{"compound": "CH₃OH(ads) on Br-precovered Mo(110) with an Br areal density of 5.3 × 10^14 cm⁻²", "system": "slab cell with a surface area of 1.12 nm²", "method": "rev-vdW-DF2", "remark": "the layer rearranges into a higher form than its reference, and a lower one may exist", "shortest bond from adsorbate O to surface Mo [Å]": 2.24, "longest C-H bond length within the adsorbate [Å]": 1.10, "C-O bond length within the adsorbate [Å]": 1.45, "O-H bond length within the adsorbate [Å]": 0.98}
{"compound": "2,2,6,6-tetramethyl-3,5-heptanedione (enol) adsorbed on bare β-Mo2N(001)", "system": "adsorbed without dissociation, 0.69/nm²", "method": "rev-vdW-DF2", "remark": "the surface is metastable, as it has a lower form", "shortest bond from adsorbate O to surface Mo [Å]": 2.05}